1. orthorhombic ScY$_2$AlN$_4$ (Cmmm): DFT-LDA elastic Debye temperature θ$_D$ 704.1 K
2. B2 RuGa: GGA-PBEsol elastic Debye temperature θ$_D$ 437.3 K
3. tetragonal TaNbW$_2$ (P4/mmm): GGA-PBEsol elastic Debye temperature θ$_D$ 300.0 K
4. wurtzite indium nitride, +1% strain applied along the [0001] axis: GGA-PBEsol elastic Debye temperature θ$_D$ 374.5 K; vs measured: unstrained InN (P63mc): Debye temperature 660 K (calorimetric, fit over narrow temperature range, heat capacity Debye fit)